Formula	Space group	Case	Method	Surface energy [J/m²]
monoclinic Ti5O	C2/c	(110) facet	r2SCAN	2.26